compound, symmetry, case, functional, remark, result
ZrSiO4, I41/amd, "V_O–N_O complex, charge -1, atom: N with 1 Si at 1.67 Å and 2 Zr at 2.04 to 2.12 Å, part of the defect", r2SCAN ΔSCF, such values missed their lab check, core-level N 1s binding-energy shift (relative to N on O's site at charge -1) 0.22 eV; initial-state part of the N 1s shift (relative to N on O's site at charge -1) 0.29 eV; final-state (screening) part of the N 1s shift (relative to N on O's site at charge -1) -0.07 eV
amorphous TeO2, -, "reaction Te-O + NH3 → Te-NH2 + H-O of one molecule with one Te-O bond, at one 2.12 Å bond picked for a low product, with the attacked Te bonded to 4 O, and the leaving O to 2 Te at an angle of 141° to the bond, at the transition state", r2SCAN+rVV10, a learned potential made the glass; the highest of 2 saddles, Bader charge of the attacked Te 2.37 e; Bader charge of the leaving O -1.12 e; Bader charge of the molecule's N -1.26 e; Bader charge of the transferred H 0.43 e
vanadium-doped P6₃mc ZnO with 1.39% substitution on the zinc sublattice (5.9×10²⁰ dopant atoms/cm³), -, "periodic array of neutral dopants, at the undoped r2SCAN lattice, no spin-orbit coupling", r²SCAN, not checked against measurements, shift on doping of the lowest level into which the valence band edge splits (majority spin) -0.286 eV; spectral weight of the lowest level into which the valence band edge splits (majority spin) 12 %; shift on doping of the second-lowest level into which the valence band edge splits (majority spin) 0.009 eV; spectral weight of the second-lowest level into which the valence band edge splits (majority spin) 82 %
Rh(hfac)(CO)2(ads) → Rh(CF3C(O)CC(CF3)O)(CO)2(ads) + H(ads) on Rh(211) bearing 5.6 CO per square nanometre, -, "1.78 nm² cell, hfac: hexafluoroacetylacetonate", harmonic transition-state theory on r2SCAN+rVV10//rev-vdW-DF2, "the same calculation in rev-vdW-DF2 missed its lab check on clean surfaces' barriers; the slab's lower magnetic state isn't used; may be too fast, as any rise to the separated fragments isn't counted", "log10 of the forward rate constant in s⁻¹ (200 °C) 4.2; log10 of the forward rate constant in s⁻¹ (300 °C) 5.9; log10 of the forward rate constant in s⁻¹ (400 °C) 7.1; log10 of the reaction probability per collision from the gas (300 °C, if the layer doesn't block it) 0.0"
substitutional Zn on an Al site near the amorphous Al2O3/amorphous InGaZnO4 interface, -, "0.9 Å into the amorphous Al2O3 from interface 1, at a site bonded to 4 O", HSE, one site in one model; a metastable level; includes a wider rearrangement of the stack; involves a charge at which the stack's own anions bond to each other; not converged with the cell's size; this method missed its lab check, transition level above valence band of amorphous InGaZnO4 (+1/0) 1.35 eV; transition level below conduction band of amorphous InGaZnO4 (+1/0) 1.27 eV; transition level above valence band of amorphous Al2O3 (+1/0) 1.00 eV; transition level below conduction band of amorphous Al2O3 (+1/0) 4.44 eV
gas-phase dissociative ionization e⁻ + PCl2(NEt2) → PCl(NEt2) + Cl⁺ + 2 e⁻, -, -, CCSD(T)//ωB97X-D3(BJ), not checked against measurements, thermochemical threshold energy at 0 K 16.38 eV
InP, -, "P_In–P_In complex, in its lowest form at each charge", DD-r2SCAN, -, "relaxation volume (charge -2, Fermi level at the valence band top) -11.1 Å³; relaxation volume (charge -2, Fermi level at the conduction band bottom) -39.2 Å³; slope of the formation energy with tensile biaxial strain in the (001) plane (charge -2, Fermi level at the valence band top, minimum over orientations) -34 meV/%; slope of the formation energy with tensile biaxial strain in the (001) plane (charge -2, Fermi level at the valence band top, maximum over orientations) 193 meV/%; slope of the formation energy with tensile strain under uniaxial stress along [110] (charge -2, Fermi level at the valence band top, minimum over orientations) -37 meV/%; slope of the formation energy with tensile strain under uniaxial stress along [110] (charge -2, Fermi level at the valence band top, maximum over orientations) 119 meV/%"
ZnO (P63mc) with Ta on 6.25% of the Zn sites (2.6×10²¹ cm⁻³), -, "periodic array of neutral dopants, at the undoped r2SCAN lattice, site symmetry 1, no spin-orbit coupling", TASK on r2SCAN geometries, "not checked against measurements; the host is distorted throughout the cell; another form is close in energy, and other methods may prefer it; its carriers are neither clearly free nor bound", mean energy of the Ta d level in the conduction band (above the valence band edge) 4.89 eV; bottom of the Ta d level in the conduction band (above the valence band edge) 4.00 eV; top of the Ta d level in the conduction band (above the valence band edge) 5.99 eV; filling of the Ta d level in the conduction band 0.0 %; share on Ta of the Ta d level in the conduction band 55 %
"trimethylsilylated α-cristobalite SiO2(101) (2.4 OSiMe3/nm², 2.4 OH/nm²)", -, "F atom (in a molecule with no bond to the surface; bonded to Cl) of intact adsorbed ClF3, coverage 0.61 per nm²", r2SCAN on r2SCAN+rVV10 geometries, "one of several forms of this termination; at best metastable, as a reacted form is lower", Bader charge of F (ground state) -0.40 e
amorphous In-Ga-Zn oxide (In:Ga:Zn = 2:3:1), -, "O atom (bonded to 2 In and 1 Ga; 2.77 Å from the defect) at an O vacancy holding one H (charge +1; as H on metal; the missing O was bonded to 2 In, 1 Ga and 1 Zn; nearest metals Ga at 2.1 Å, In at 2.2 Å, Zn at 2.3 Å, In at 2.9 Å and Ga at 3.5 Å)", LAK on r2SCAN geometries, such values missed their lab check; a learned potential made the glass, quadrupole coupling C_Q of ¹⁷O 4.93 MHz
Mo3Si, Pm-3n, "random substitution of molybdenum by carbon, 6.2 per 100 lattice sites, or 8% of the Mo sites, atoms at rest, averaged over directions", PBEsol + Kubo-Greenwood, many defects may have changed form on relaxing, residual resistivity 89.9 μΩ cm; residual resistivity per defect concentration 14 μΩ cm per % of sites
single aluminum adatom on aluminum (111) with magnesium on a quarter of the top-layer lattice sites, -, -, GGA-PBEsol, the same calculation in r2SCAN+rVV10 missed its lab check on metal adatoms; the added element's arrangement is assumed, adsorption energy from the free atom (negative if bound) -3.183 eV
hydroxylated bixbyite Y2O3(111) surface with 3.1 bridging OH/nm², -, "band of the symmetric C-H stretch of CH3 bonded to Si (3 modes per cell) at the reacting site after the step O-H* + SiMe3(NMe2) → O-SiMe3* + HNMe2, 1.9 nm² cell", rev-vdW-DF2, such values missed their lab check in r2SCAN+rVV10; the product may have lower forms, harmonic wavenumber (intensity-weighted mean) 2895 cm-1
reaction of MoOCl4 with CH3CH2OH to form MoO(CH3CH2O)Cl3 and HCl in the gas phase, -, -, PW6B95-D3(BJ)//ωB97X-D3(BJ), the same calculation in ωB97M-V missed its lab check on activation energies, "activation enthalpy at 298 K (from separated reactants, singlet path) 0.4 kJ/mol"
pristine bixbyite In2O3(111), -, "etch step *OH + *OH → *O + H2O(g) (H2O forming from OH and a neighbouring OH; once the site has reacted with 2 HBr), 1.78 nm² cell", r2SCAN+rVV10, not checked against measurements; the initial surface may have a lower form; the product is barely a minimum, reverse barrier (from the adsorbed products) 0.00 eV
GaAs, -, "H_i–Zn_Ga complex, charge 0, C3v symmetry, local vibrational mode: the 2nd highest of 2, a bend or wag of H across its bonds to As and Zn, 2-fold degenerate", RPBE at r2SCAN's lattice, -, "harmonic wavenumber (64-site cell, one k-point) 360 cm-1"
PbZrO3, Pbam, "Fe on Pb's site, on the 4g site with 4 O neighbours at a mean 2.50 Å", HSE, a charge may not be stable; the carriers may be the host's own; this method missed its lab check, highest stable charge 3 e
"oxygen vacancy in amorphous mixed Sn–Zn oxide, metal ratio Sn:Zn = 1:2", -, "mean over 5 sites with 1 Sn + 2 Zn around the O site, Fermi level at the conduction band minimum, against ½O2", HSE, "a learned potential made the glass; not checked against measurements; some of its traps are shallow in r2SCAN, and may ionise in a larger cell", formation energy (charge 0) 2.96 eV
ZnF2(110), -, "ligand transfer F* + AlCl(CH3)2 → CH3* + AlFCl(CH3), which hands CH3 to a top Zn atom (originally bonded to 5 F; already with 1 CH3 in place of as many F), 1.65 nm² cell", ωB97M-V//r2SCAN+rVV10, r2SCAN+rVV10 missed its lab check on barriers; a higher saddle may lie on the way; a lower path may exist; the barrier may be largely the molecule's release from another site, activation barrier (from the adsorbed state) 1.44 eV; transition-state energy (relative to the separated reactants) -0.70 eV; reverse barrier (from the adsorbed products) 0.53 eV
oxygen-vacancy–fluorine complex near the interface of HfO2-capped GaN(0001), -, "0.8 Å into the amorphous HfO2 from interface 1, the Ga face, (0001), of GaN against HfO2", HSE, one site in one model; includes a wider rearrangement of the stack; a lower structure may be missing; not checked against measurements, binding energy (positive if bound) relative to a free F atom (Fermi level at the VBM of GaN) 4.43 eV; binding energy (positive if bound) relative to a free F atom (Fermi level at mid-gap of GaN) 6.04 eV
"ZrO2(001) (monoclinic, hydroxylated, 7.5 bridging OH/nm²)", -, "band of the Mo-O stretch of O bonded to Mo (one mode per cell) at the reacting site after the step O-H* + MoO2Cl2 → O-MoO2Cl* + HCl, 1.1 nm² cell", rev-vdW-DF2, such values missed their lab check in r2SCAN+rVV10; the product may have lower forms, harmonic wavenumber 961 cm-1
product complex of the gas-phase abstraction Pt(CH3)2(cod) + O → Pt(CH2)(CH3)(cod) + OH, -, "triplet; cod: 1,5-cyclooctadiene", r2SCAN-D4//ωB97X-D3(BJ), not checked against measurements, enthalpy at 298 K relative to the separated reactants -132.5 kJ/mol
monoclinic (P21/c) HfO2 with Y on 6.25% of the cation sites and W on 3.12% of the cation sites, -, "stress-free, one quasi-random Hf29Y2WO64 cell", GGA-PBEsol, not checked against measurements, energy relative to the polar Pca21 phase -52.3 meV per formula unit
Zr(CH3C(CH2)CH3)Br3 adsorbed on Al-terminated D023-ZrAl3(110), -, -, rev-vdW-DF2, -, net Bader charge on the adsorbate -2.03 e; work function change on adsorption (one adsorbate per 1.47 nm²) 0.04 eV; highest harmonic wavenumber of the adsorbate 2996 cm-1
"aqueous oxidation of the Si-C bond in SiF3-CH2SiH3, a cluster model of SiC or SiCO, by H2O2", -, "3 further explicit waters, etchant at 1 mol/L, multistep oxidation", ωB97M-V/C-PCM//B3LYP-D4, "this method missed its lab check; probably too high, as this functional overestimates saddles with a long O-O bond", "Gibbs energy barrier at 25 °C (largest rise from the reactants or any minimum reached first) 137.8 kJ/mol; log10 of the Eyring rate per bond in s⁻¹ (25 °C, 1 mol/L of etchant) -11.3"
O vacancy near the interface of SiO2 on polar GaN surfaces, -, "6.1 Å into the amorphous SiO2 from interface 1, the Ga face, (0001), of GaN against SiO2, total charge 0, reaction: Si-Si + H2 → Si-H + H-Si", HSE, one path at one site in one model; may include a change elsewhere in the stack; not checked against measurements, forward barrier 1.97 eV; reverse barrier 3.85 eV; reaction energy (final less initial state) -1.88 eV
amorphous In-Ga oxide (In:Ga = 1:1), -, "Ga atom (bonded to 4 O; 3.96 Å from the defect) at an O vacancy (charge 0; the missing O was bonded to 1 In and 2 Ga; nearest metals In at 1.5 Å, Ga at 1.8 Å, Ga at 2.5 Å, Ga at 3.0 Å and Ga at 3.6 Å)", r²SCAN, not checked against measurements; a learned potential made the glass; with the core hole its sign may differ, initial-state Ga 1s binding-energy shift (relative to its element's mean in the defect-free film) -0.43 eV; initial-state Ga 1s binding-energy shift (relative to the same atom without the defect) 0.06 eV
Ruddlesden-Popper phase Sr5Ti4O13 with 2 La-for-Sr and 2 Sc-for-Ti substitutions per 2 formula units, -, "lowest arrangement found, stress-free, space group P-1, the ideal Ruddlesden-Popper cell's axes a ≤ b, single domain at 0 K and fixed strain", LDA, the same calculation in r2SCAN+rVV10 missed its lab check, permittivity between fields of ±1 MV/cm (along a) 86.0; polarization induced by 1 MV/cm (along a) 7.53 μC/cm²; energy density stored at 1 MV/cm (along a) 3.50 J/cm³
cleavage of the Si–O bond in Si(OH)3-OH by aqueous H3PO4, -, "4 further explicit waters, etchant at 1 mol/L, associative path", LC-ωPBE-D3(BJ)/SMD//B3LYP-D4, this method missed its lab check, "Gibbs energy barrier at 25 °C (largest rise from the reactants or any minimum reached first) 66.7 kJ/mol; log10 of the Eyring rate per bond in s⁻¹ (25 °C, 1 mol/L of etchant) 1.1"
InAlP2 (P-4m2) with Zn on 6.25% of the Al sites (6.8×10²⁰ cm⁻³), -, "ordered alloy, periodic array of neutral dopants, at the undoped r2SCAN lattice, no spin-orbit coupling", r²SCAN, the same calculation in HSE06 missed its lab check, calculated change in the band gap on doping (between the host-like band edges) -0.015 eV
Cl-covered Si(111), -, "reaction SiH4(g) + Cl* → SiH3* + HCl(g) (exchange with a surface group; the two bonds swap partners) at a surface Si atom, 1.15 nm² cell", HSE06-D3(BJ)//r2SCAN+rVV10 with a CCSD(T) cluster correction, not checked against measurements, "adsorption energy before reaction (negative if bound) -0.16 eV; reaction energy (from the separated reactants to the separated products) 0.58 eV; reaction energy (from the separated reactants to the adsorbed products, before desorption) 0.41 eV; desorption energy of the gaseous product 0.17 eV"
rutile GeO2, P42/mnm, "Sc on Ge's site, charge 0, spin 1/2, about Cs symmetry, nucleus: O with 3 Ge at 1.89 to 1.91 Å, 2.61 Å from the atom with the most spin, mean of 2 alike", DD-PBE0 on HSE06 geometries, -, isotropic ¹⁷O hyperfine coupling a -5.53 MHz; axial ¹⁷O hyperfine coupling b (A∥ = a + 2b) -7.05 MHz; quadrupole coupling eQVzz/h of ¹⁷O 7.55 MHz; net spin on the atom (in its Voronoi cell) 0.036 electrons